Q: What does vdW-DF2 give for EtSH adsorbed on W(110), with half a layer of O in threefold hollows (2×1) (coverage 0.88 per nm², intact) (remark: at best metastable, as a reacted form is lower in r2SCAN+rVV10)?
A: The shortest S(adsorbate)-W(surface) bond length is 2.75 angstrom.